First-principles data

Formula, Symmetry, Method, Fermi energy range ΔEF between the two doping limits [eV]
monoclinic NiP2, C2/c, "derived from HSE06, and from the study of doping limits (r2SCAN, against HSE06's band edges)", 3.04